First-principles data

r2SCAN+SOC run on (001)-oriented orthorhombic Pt3Nb2 surface in Immm, #71, 21.2 Å film finished: work function = 5.2 eV
DFT-r2SCAN run on YScSi in I4/mmm, (100) surface, 4.2 Å film finished: work function = 3.1 eV
DFT-r2SCAN run on (001)-oriented tetragonal MnCu4Se4 surface in I-42m, #121, 5.6 Å film finished: work function = 4.6 eV
rev-vdW-DF2 run on (10-10)-oriented hexagonal InPt2Ca surface in P6_3/mmc, #194, 7.9 Å film finished: work function = 4.0 eV
DFT-r2SCAN run on (010)-oriented orthorhombic Cu3NiPt surface in Imm2, #44, 7.0 Å film finished: work function = 4.8 eV
DFT-r2SCAN run on (010)-oriented monoclinic Sc3TeSe surface in P2_1/m, #11, 7.8 Å film finished: work function = 3.4 eV
DFT-r2SCAN run on (11-20)-oriented trigonal Ga2Zn2YSr surface in P-3m1, #164, 8.9 Å film finished: work function = 3.6 eV
SCAN+rVV10 run on Be2Hf in P6/mmm, (11-20) surface, 9.4 Å film finished: work function = 4.4 eV
DFT-HSE06 run on (010)-oriented monoclinic Sn3CuNi3 surface in Cm, #8, 6.1 Å film finished: work function = 4.4 eV
HISS run on (100)-oriented tetragonal Ni2MoSi2 surface in P4/mbm, #127, 10.1 Å film finished: work function = 5.4 eV
DFT (LDA) run on CrRh4, (110) film, about 13 Å thick ({210} on the underlying cubic axes) (remark: doubtful) finished: work function = 4.9 eV
optB88-vdW run on Ba3Sr2Ca in Cmmm, (100) surface, 6.6 Å film finished: work function = 2.4 eV
HSE12s+SOC run on ScSrP, slab model of the (100) surface, about 10 Å thick (on the ordered crystal's own axes), with Zr for the outermost Sc finished: work function = 3.3 eV
DFT-r2SCAN run on (001)-oriented monoclinic Ta3GeSi5 surface in C2, #5, 6.6 Å film finished: work function = 4.2 eV
DFT-r2SCAN run on (110)-oriented tetragonal Pt2Ta surface in I4/mmm, #139, 4.8 Å film finished: work function = 4.8 eV
DFT (LDA) run on (10-10)-oriented trigonal Co3Fe2Ge surface in P-3m1, #164, 13.8 Å film finished: work function = 4.7 eV
r2SCAN+SOC run on (110)-oriented cubic AlWNbTi surface in F-43m, #216, 11.2 Å film finished: work function = 4.5 eV
PBEsol+SOC run on RhNi3 in Pm-3m, (111) surface, 4.1 Å film finished: work function = 5.2 eV
DFT-PBEsol run on (110)-oriented monoclinic Ir2RhTe6 surface in C2/m, #12, 7.9 Å film finished: work function = 4.9 eV
DFT-r2SCAN run on (0001)-oriented hexagonal PuCl3 surface in P6_3/m, #176, 4.2 Å film (remark: doubtful) finished: work function = 5.5 eV
DFT-HSE06 run on (111)-oriented cubic Ti3Te surface in Pm-3m, #221, 9.4 Å film finished: work function = 3.9 eV
MGGAC run on (110)-oriented tetragonal InPdTiZr surface in P4mm, #99, 12.8 Å film finished: work function = 4.2 eV
DFT-HSE06 run on AuCu3 in Pmmm, (110) surface, 4.3 Å film finished: work function = 4.9 eV
DFT-HSE06 run on PoSe3 in Im-3m, (001) surface, 8.8 Å film finished: work function = 4.5 eV
HSE12 run on AgNiPt2, slab model of the (11-20) surface, about 8 Å thick, with Au for the outermost Ag (remark: doubtful) finished: work function = 4.6 eV
DFT-PBEsol run on WTiC2 in P31m, (10-10) surface, 5.9 Å film finished: work function = 5.1 eV
HISS run on (101)-oriented tetragonal Ga4Cu4Sr surface in I4/m, #87, 7.9 Å film finished: work function = 4.4 eV
BEEF-vdW run on Pt2CuIn4 in R-3m, (10-11) surface, 11.0 Å film finished: work function = 4.2 eV
DFT-r2SCAN run on (110)-oriented tetragonal Al8Rh surface in I4/mmm, #139, 11.9 Å film finished: work function = 4.6 eV
DFT-r2SCAN run on (101)-oriented tetragonal AlIr4 surface in I4/m, #87, 9.7 Å film finished: work function = 4.9 eV
optB88-vdW run on (100)-oriented monoclinic Zn9Mg2Ca surface in C2/m, #12, 4.2 Å film finished: work function = 3.2 eV
HSEsol run on Nb3W4Mo in P4mm, (110) surface, 4.5 Å film finished: work function = 4.6 eV